At the AM05 level, cubic ScNi2 (space group Fd-3m) (remark: without LO-TO splitting) shows a highest-frequency Γ mode without LO–TO splitting of 378 1/cm.

At the HSE06 level, Ag2CdZn3Ga2S8 (space group P1) shows a d_max from Ag to its first coordination shell of 2.578 angstrom.

At the RPA@PBEsol level, CoIrAl (space group F-43m) (remark: doubtful: it includes the strain energy of another functional's geometry) shows a ΔH_f of -0.09 eV/atom.

At the PBEsol level, Cd3Be5S4Se4 (space group P3m1) shows a ΔH_f of -0.68 eV/atom.

At the HSE06 level, monoclinic GaAl3P3As (space group Pm) shows a computed smallest direct gap of 2.141 eV.

According to PBEsol, Sb2B2PAs3 (space group Cm) has a V/N of 20.1 Å3/atom.

At the MACE-MPA-0 (machine-learned potential) level, cubic HfPdMnGa (space group F-43m) shows a ΔH_f of -0.37 eV/atom.

At the PBEsol level, Mg3Zn4Si2 (space group P-62m) shows a V/N of 16.5 Å3/atom.

At the PBEsol level, SnHgSe2 (space group P4/mmm) (remark: without LO-TO splitting) shows a highest-frequency Γ mode without LO–TO splitting of 133 1/cm.

At the r2SCAN level, rhombohedral Mn3WO6 (space group R-3) (-1.5% strain applied along the [11-20] axis) (remark: not the ground state; doubtful) shows a computed electronic band gap of 1.10 eV.

At the r2SCAN level, YRu2Hg3 (space group P6/mmm) (on the lattice of YRu2Zn3) shows a density of states within about 0.2 eV of the Fermi energy of 0.559 states/eV per atom, a DOS spin polarization near E_F of -9.67 %, a Hill-averaged shear modulus G_H of 91.99 GPa, a Hill-averaged Young's modulus of 252.9 GPa, a C11 of 413.1 GPa and a C12 of 296.6 GPa.

According to PBEsol+DMFT, RuFeNi4 (space group Pmmm) has a maximum long-time d-shell magnetic moment in the paramagnetic phase of 2.382 Bohr magnetons and a maximum instantaneous local moment of a d shell of 2.668 Bohr magnetons.